DFT results

| Formula | Symmetry | Case | Theory | Remark | Electron effective mass m* [m_e] | observed |
|---|---|---|---|---|---|---|
| Mg2SnGeO4 | Cm | - | DFT-LDA | - | 0.38 | - |
| Cd2Sc2AlGaO8 | Pm | - | GGA-PBE | - | 0.39 | - |
| ordered GaSe0.75S0.25 | P3m1 | under biaxial strain of -3% in the (0001) plane | rev-vdW-DF2 | doubtful | 0.38 | - |
| ordered Hf0.75Ti0.25O2 | I-42m | +2.4% axial strain in the [110] direction | r²SCAN | doubtful | 2.75 | - |
| cesium magnesium bromide | P63/mmc | with the lattice vectors of CsCdBr3 | DFT-LDA | - | 0.29 | - |
| SnGeSe4 | I-4 | +1.5% biaxial strain in the (001) plane, other dimensions held | GGA-PBE | - | 0.30 | - |
| CaSc2HfO6 | R32 | - | vdW-DF-cx | - | 0.54 | - |
| LaScHf2O7 | C2/c | ordered C2 structure with 33% unlike-atom pairs | r²SCAN | - | 0.58 | - |
| RbLuSbI | R3m | at 4 GPa | GGA-PBEsol | - | 0.50 | - |
| ordered Cd0.5Zn0.5Cl2 | - | two-dimensional structure | DFT-LDA | - | 0.42 | - |
| In4Al2P5Sb | Pm | - | SCAN | - | 0.12 | - |
| cadmium diarsenide | I4122 | - | GGA-PBEsol | doubtful: the gap is so narrow that the bands may be inverted | 0.20 | electron mass = 0.2 m_e |
| Ga3Sc2AlPN5 | P3 | +4.5% biaxial (11-20) strain at constant perpendicular cell length | DFT-LDA | - | 0.21 | - |
| PbFCl-type BaFI | - | -1.5% axial strain in the [110] direction | GGA-PBE | - | 0.53 | - |
| In3GaTeSe3 | Pm | - | PBEsol+D3 | doubtful: the gap is so narrow that the bands may be inverted | 0.07 | - |
| tetragonal perovskite strontium zirconate | - | -3% axial strain in the [110] direction | GGA-PBE | - | 0.74 | - |
| AgCuBr2 | R-3m | - | r²SCAN | - | 0.21 | - |
| ZrSiC2 | R3m | at 2.5 GPa | LAK | - | 0.74 | - |
| BiFe2AlO6 | R3 | - | GGA-PBE | - | 1.72 | - |
| lithium orthosilicate | Cmcm | - | r2SCAN+D3(BJ) | - | 0.61 | - |
| CaTi2O5 | Pmmn | - | GFN1-xTB (tight binding) | doubtful: it relaxed to a cell whose proportions differ from the given one's by over 8% | 2.24 | - |
| titanium dioxide | Fd-3m | - | PBE+U | - | 1.14 | TiO2 (anatase, I41/amd): electron mass = 1 m_e (approximate) |
| BaAl2TiO6 | R32 | - | GGA-PBEsol | - | 1.00 | - |
| MgCdSn2O6 | Pmn21 | +1.5% biaxial (001) strain at constant perpendicular cell length | GGA-PBEsol | - | 0.20 | - |